Calculated properties

With DFT (r2SCAN), we obtain for tetragonal AgInGeS4 (space group I-4) a theoretical density of 4.28 g/cm3, a signed distance to the hull of all other phases (positive above) of -2 meV per atom and an atomisation energy per atom of 3.50 eV/atom.